First-principles data

Q: What does HSE06 give for the (100) surface of Ca3Ga2N4 in C2/c (ending in half a plane of Ca over CaN, from the bulk band edges)?
A: The electron affinity (EA) is -0.80 eV.

Task: estimate the r2SCAN result for the (101) face of CuAlTeS in I212121 (top layer Cu, then S, from the bulk band edges).
Answer: electron affinity (EA) 3.99 eV

Q: What does r2SCAN give for the (101) face of LaMnSbO in P4/nmm (top layer La, then MnO, from the bulk band edges)?
A: The electron affinity (EA) is 2.20 eV.

Q: What does r2SCAN+rVV10 give for the (010) face of Ge2SiS4 in P21/c (top layer S, then 2 S, from the bulk band edges)?
A: The electron affinity (EA) is 3.67 eV.

Task: estimate the r2SCAN result for the (11-23) face of huntite-type YAl3(BO3)4 (top layer O, then half a layer of O, Y (out of YO), half a layer of B, half a layer of O, half a layer of O, AlBO (out of Al2BO), O (out of 3 O) and O, from the bulk band edges).
Answer: electron affinity (EA) 1.38 eV

Q: What does HSE06 give for the (100) surface of CaTi5O11 in Pnma (ending in 2 O over 2 Ti and 3 O, from the bulk band edges)?
A: The electron affinity (EA) is 3.20 eV.

Task: estimate the r2SCAN result for the (10-11) surface of Sr3ZnNb2O9 in P-3m1 (ending in half a plane of ZnO2 over SrO, from the bulk band edges).
Answer: electron affinity (EA) 2.58 eV

Task: estimate the HSE06 result for the (100) face of cubic perovskite CsHgF3 (top layer half a layer of CsF, then HgF2, from the bulk band edges).
Answer: electron affinity (EA) 3.83 eV